Simulation summary

With r2SCAN meta-GGA, we obtain for NaBiO3 (R3c, #161) (R3c before relaxation) a mean electron effective mass of 0.66 electron masses.